DFT results

| Crystal | Symmetry | Case | Functional | Enthalpy of formation [eV atom⁻¹] |
|---|---|---|---|---|
| Ta3Nb3P2N4 | P1, #1 | - | PET-OMat-S (machine-learned potential) | -0.77 |
| Ti3Nb3Al2C4 | P-3m1, #164 | - | SevenNet-l3i5 (machine-learned potential) | -0.70 |
| Sn4S2TeSe | - | 2D form | SevenNet-l3i5 (machine-learned potential) | -0.31 |
| YSc3Si6N8O6 | Cm, #8 | - | MACE-MPA-0 (machine-learned potential) | -2.08 |